Calculated properties

We ran r2SCAN+rVV10 on the band of the Si-O stretch of OH bonded to Si (mixed with the motion of the slab's own bonds; the higher in wavenumber of 2 such; one mode per cell) at the reacting site before the step O-HfCl3* + H2O → O-HfCl2(OH)* + HCl (earlier: HfCl4 binds at O-H and loses Cl as HCl) on (101) surface of α-cristobalite SiO2 with 4.9 Q³ silanols/nm² (cell covering 1.6 square nanometres) (remark: such values missed their lab check in r2SCAN+rVV10) and found that its harmonic wavenumber is 988 cm-1 and its harmonic wavenumber with D in place of H is 963 cm-1.